We ran r2SCAN+U on O4 W1 Zn2 (C2/c) and found that its rms displacement at 298 K (O, a) is 0.093 Å, its rms displacement at 298 K (O, b) is 0.089 Å and its rms displacement at 298 K (O, c) is 0.088 Å.
We ran r2SCAN+U on Ce2 O4 Si1 Te1 (Pbcm) and found that its rms displacement at 298 K (O, a) is 0.082 Å, its rms displacement at 298 K (O, b) is 0.087 Å, its rms displacement at 298 K (O, c) is 0.083 Å, its rms displacement at 298 K (Te, a) is 0.077 Å, its rms displacement at 298 K (Te, b) is 0.099 Å and its rms displacement at 298 K (Te, c) is 0.089 Å.
When Li2 O3 Ta1 (Immm) is calculated with r2SCAN, the rms displacement at 298 K (Li, a) is 0.112 Å, the rms displacement at 298 K (Li, b) is 0.092 Å, the rms displacement at 298 K (Li, c) is 0.114 Å, the rms displacement at 298 K (Ta, a) is 0.083 Å, the rms displacement at 298 K (Ta, b) is 0.048 Å and the rms displacement at 298 K (Ta, c) is 0.055 Å.
When MnAlO(PO4) (P21/c) is calculated with r2SCAN+U, the rms displacement at 298 K (P, a) is 0.073 Å, the rms displacement at 298 K (P, b) is 0.069 Å, the rms displacement at 298 K (P, c) is 0.080 Å, the rms displacement at 298 K (O, a) is 0.102 Å, the rms displacement at 298 K (O, b) is 0.094 Å and the rms displacement at 298 K (O, c) is 0.101 Å.
When Ga1 K1 O6 Se2 (Pnma) is calculated with r2SCAN, the rms displacement at 298 K (K, a) is 0.124 Å, the rms displacement at 298 K (K, b) is 0.135 Å, the rms displacement at 298 K (K, c) is 0.135 Å, the rms displacement at 298 K (Ga, a) is 0.082 Å, the rms displacement at 298 K (Ga, b) is 0.072 Å and the rms displacement at 298 K (Ga, c) is 0.090 Å.
We ran r2SCAN+rVV10 on Cu2 Sc1 Te4 Y1 (P2/m) and found that its rms displacement at 298 K (Y, a) is 0.110 Å, its rms displacement at 298 K (Y, b) is 0.098 Å, its rms displacement at 298 K (Y, c) is 0.102 Å, its rms displacement at 298 K (Cu, a) is 0.130 Å, its rms displacement at 298 K (Cu, b) is 0.125 Å and its rms displacement at 298 K (Cu, c) is 0.126 Å.
When Ba3SrRu2O9 (P-3m1) is calculated with r2SCAN, the rms displacement at 298 K (Ba, c) is 0.099 Å, the rms displacement at 298 K (Ba, perpendicular to c) is 0.088 Å, the rms displacement at 298 K (Sr, c) is 0.063 Å, the rms displacement at 298 K (Sr, perpendicular to c) is 0.069 Å, the rms displacement at 298 K (Ru, c) is 0.062 Å and the rms displacement at 298 K (Ru, perpendicular to c) is 0.057 Å.
We ran r2SCAN on Ca1 K1 O4 V1 (Cmcm) and found that its rms displacement at 298 K (K, a) is 0.129 Å, its rms displacement at 298 K (K, b) is 0.092 Å, its rms displacement at 298 K (K, c) is 0.126 Å, its rms displacement at 298 K (Ca, a) is 0.101 Å, its rms displacement at 298 K (Ca, b) is 0.087 Å and its rms displacement at 298 K (Ca, c) is 0.090 Å.
When titanium tetrachloride (TiCl4) (P21/c) is calculated with r2SCAN+rVV10, the rms displacement at 298 K (Ti, a) is 0.174 Å, the rms displacement at 298 K (Ti, b) is 0.169 Å, the rms displacement at 298 K (Ti, c) is 0.175 Å, the rms displacement at 298 K (Cl, a) is 0.217 Å, the rms displacement at 298 K (Cl, b) is 0.214 Å and the rms displacement at 298 K (Cl, c) is 0.216 Å.
When Ge1 O6 Sc1 Ta1 (P42nm) is calculated with r2SCAN, the rms displacement at 298 K (O, c) is 0.065 Å and the rms displacement at 298 K (O, perpendicular to c) is 0.073 Å.
When BaY2Ge3O10 (P21/m) is calculated with r2SCAN, the rms displacement at 298 K (Ba, a) is 0.094 Å, the rms displacement at 298 K (Ba, b) is 0.093 Å, the rms displacement at 298 K (Ba, c) is 0.089 Å, the rms displacement at 298 K (Y, a) is 0.078 Å, the rms displacement at 298 K (Y, b) is 0.078 Å and the rms displacement at 298 K (Y, c) is 0.072 Å.
We ran r2SCAN+U on BaFeSi4O10 (P21212) and found that its rms displacement at 298 K (Ba, a) is 0.129 Å, its rms displacement at 298 K (Ba, b) is 0.117 Å, its rms displacement at 298 K (Ba, c) is 0.093 Å, its rms displacement at 298 K (Fe, a) is 0.074 Å, its rms displacement at 298 K (Fe, b) is 0.074 Å and its rms displacement at 298 K (Fe, c) is 0.115 Å.
When Ca2 Mg1 Mo1 O6 (P21/c) is calculated with r2SCAN, the rms displacement at 298 K (Mo, a) is 0.059 Å, the rms displacement at 298 K (Mo, b) is 0.058 Å, the rms displacement at 298 K (Mo, c) is 0.057 Å, the rms displacement at 298 K (O, a) is 0.081 Å, the rms displacement at 298 K (O, b) is 0.080 Å and the rms displacement at 298 K (O, c) is 0.081 Å.
When Er1 Mn2 O5 (Pbam) is calculated with r2SCAN+U, the rms displacement at 298 K (O, a) is 0.076 Å, the rms displacement at 298 K (O, b) is 0.071 Å and the rms displacement at 298 K (O, c) is 0.064 Å.
We ran r2SCAN on HoP5 (P21/m) and found that its rms displacement at 298 K (Ho, a) is 0.086 Å, its rms displacement at 298 K (Ho, b) is 0.075 Å, its rms displacement at 298 K (Ho, c) is 0.074 Å, its rms displacement at 298 K (P, a) is 0.085 Å, its rms displacement at 298 K (P, b) is 0.080 Å and its rms displacement at 298 K (P, c) is 0.081 Å.
When B1 S3 Tl3 (P21/m) is calculated with r2SCAN, the rms displacement at 298 K (S, a) is 0.197 Å, the rms displacement at 298 K (S, b) is 0.164 Å and the rms displacement at 298 K (S, c) is 0.210 Å.
When Ga1 In1 Se4 Zn1 (I-4) is calculated with r2SCAN+rVV10, the rms displacement at 298 K (Se, c) is 0.105 Å and the rms displacement at 298 K (Se, perpendicular to c) is 0.102 Å.
We ran r2SCAN+U on orthorhombic Ni4Nb2O9 (Pbcn) and found that its rms displacement at 298 K (Ni, a) is 0.068 Å, its rms displacement at 298 K (Ni, b) is 0.064 Å, its rms displacement at 298 K (Ni, c) is 0.071 Å, its rms displacement at 298 K (Nb, a) is 0.059 Å, its rms displacement at 298 K (Nb, b) is 0.061 Å and its rms displacement at 298 K (Nb, c) is 0.054 Å.
We ran r2SCAN on Hf1 Pd4 Sb4 Ti2 (I-42m) and found that its rms displacement at 298 K (Sb, c) is 0.078 Å and its rms displacement at 298 K (Sb, perpendicular to c) is 0.079 Å.
We ran r2SCAN+U on Sr3YCr2O8 (P1) and found that its rms displacement at 298 K (Sr, a) is 0.077 Å, its rms displacement at 298 K (Sr, b) is 0.078 Å, its rms displacement at 298 K (Sr, c) is 0.065 Å, its rms displacement at 298 K (Y, a) is 0.074 Å, its rms displacement at 298 K (Y, b) is 0.077 Å and its rms displacement at 298 K (Y, c) is 0.065 Å.
We ran r2SCAN+rVV10 on SnB2O3F2 (P31m) and found that its rms displacement at 298 K (Sn, c) is 0.083 Å, its rms displacement at 298 K (Sn, perpendicular to c) is 0.084 Å, its rms displacement at 298 K (B, c) is 0.081 Å, its rms displacement at 298 K (B, perpendicular to c) is 0.066 Å, its rms displacement at 298 K (O, c) is 0.095 Å and its rms displacement at 298 K (O, perpendicular to c) is 0.068 Å.
We ran r2SCAN on Ba1 Ho2 O4 (Pnma) and found that its rms displacement at 298 K (O, a) is 0.082 Å, its rms displacement at 298 K (O, b) is 0.074 Å and its rms displacement at 298 K (O, c) is 0.082 Å.
When Bi2NiGaO6 (R3) is calculated with r2SCAN+U, the rms displacement at 298 K (O, c) is 0.087 Å and the rms displacement at 298 K (O, perpendicular to c) is 0.083 Å.
We ran r2SCAN on Cu2 O4 Zn1 (R3m) and found that its rms displacement at 298 K (Cu, c) is 0.070 Å, its rms displacement at 298 K (Cu, perpendicular to c) is 0.067 Å, its rms displacement at 298 K (Zn, c) is 0.073 Å, its rms displacement at 298 K (Zn, perpendicular to c) is 0.076 Å, its rms displacement at 298 K (O, c) is 0.079 Å and its rms displacement at 298 K (O, perpendicular to c) is 0.076 Å.
We ran r2SCAN on In1 La3 S6 (P21212) and found that its rms displacement at 298 K (S, a) is 0.096 Å, its rms displacement at 298 K (S, b) is 0.096 Å and its rms displacement at 298 K (S, c) is 0.096 Å.
We ran r2SCAN on Bi1 In1 O6 Te1 (P-31c) and found that its rms displacement at 298 K (Bi, c) is 0.076 Å, its rms displacement at 298 K (Bi, perpendicular to c) is 0.082 Å, its rms displacement at 298 K (In, c) is 0.097 Å, its rms displacement at 298 K (In, perpendicular to c) is 0.064 Å, its rms displacement at 298 K (Te, c) is 0.068 Å and its rms displacement at 298 K (Te, perpendicular to c) is 0.057 Å.
When Cu2 Hf1 S5 Sr2 (C2/m) is calculated with r2SCAN, the rms displacement at 298 K (Sr, a) is 0.109 Å, the rms displacement at 298 K (Sr, b) is 0.087 Å, the rms displacement at 298 K (Sr, c) is 0.149 Å, the rms displacement at 298 K (Cu, a) is 0.109 Å, the rms displacement at 298 K (Cu, b) is 0.120 Å and the rms displacement at 298 K (Cu, c) is 0.107 Å.
We ran r2SCAN+U on O3 V1 Zn1 (P-1) and found that its rms displacement at 298 K (Zn, a) is 0.082 Å, its rms displacement at 298 K (Zn, b) is 0.092 Å, its rms displacement at 298 K (Zn, c) is 0.078 Å, its rms displacement at 298 K (V, a) is 0.068 Å, its rms displacement at 298 K (V, b) is 0.066 Å and its rms displacement at 298 K (V, c) is 0.066 Å.
We ran r2SCAN on La2 O1 S2 (Pnma) and found that its rms displacement at 298 K (S, a) is 0.111 Å, its rms displacement at 298 K (S, b) is 0.094 Å and its rms displacement at 298 K (S, c) is 0.092 Å.
We ran r2SCAN+rVV10 on Hg3 Mg1 Te4 (I-42m) and found that its rms displacement at 298 K (Mg, c) is 0.155 Å, its rms displacement at 298 K (Mg, perpendicular to c) is 0.157 Å, its rms displacement at 298 K (Hg, c) is 0.207 Å, its rms displacement at 298 K (Hg, perpendicular to c) is 0.206 Å, its rms displacement at 298 K (Te, c) is 0.150 Å and its rms displacement at 298 K (Te, perpendicular to c) is 0.153 Å.
When farringtonite-type MgCo2(PO4)2 is calculated with r2SCAN+U, the rms displacement at 298 K (P, a) is 0.067 Å, the rms displacement at 298 K (P, b) is 0.070 Å, the rms displacement at 298 K (P, c) is 0.075 Å, the rms displacement at 298 K (O, a) is 0.094 Å, the rms displacement at 298 K (O, b) is 0.087 Å and the rms displacement at 298 K (O, c) is 0.096 Å.
We ran r2SCAN on Al1 Ga7 O12 (P-1) and found that its rms displacement at 298 K (Ga, a) is 0.063 Å, its rms displacement at 298 K (Ga, b) is 0.063 Å, its rms displacement at 298 K (Ga, c) is 0.062 Å, its rms displacement at 298 K (Al, a) is 0.061 Å, its rms displacement at 298 K (Al, b) is 0.062 Å and its rms displacement at 298 K (Al, c) is 0.063 Å.